First-principles data

Crystal & Case & Functional & Remark & Shortest Zr–O bond length [angstrom] & Largest bond length d(Zr–O) [angstrom] & Zirconium–fluorine bond distance to the adsorbate [angstrom] \\
\hline
pristine (-111) facet of m-ZrO$_{2}$ & surface Zr atom (bonded to 7 O, and to F of the adsorbate; 1.4 Å below the adsorbate-free surface's top heavy atom) beside reacted CF2 (split into CF (on O and Zr) and F (on Zr)), coverage 0.75 per nm² & r²SCAN+rVV10 & other products may be lower & 1.97 & 2.37 & 2.70 \\